Calculated properties

At the PBEsol level, the Na-Zn-Sn compound Na6ZnSn2 in C2/m (+2.4% biaxial strain in the (010) plane) shows a first-shell Zn bond distance (max.) of 2.582 Å and an ε⊥ (normal to the (010) plane) of -0.846 %. According to PBE, Ca2ZnGe3H2 in Pm (-0.8% biaxial strain in the (100) plane) has a first-shell Zn bond distance (max.) of 1.745 Å and an ε⊥ (normal to the (100) plane) of 0.555 %. According to PBEsol, ZnSiO3 in Cm (+1% biaxial strain in the (001) plane) has a first-shell Zn bond distance (max.) of 2.131 Å and an ε⊥ (normal to the (001) plane) of -0.595 %. At the PBEsol level, γ-Zn3P2O8 in P2_1/c (+1% uniaxial strain along [010]) shows a first-shell Zn bond distance (max.) of 2.248 Å and a strain averaged over the two transverse directions of -0.322 %.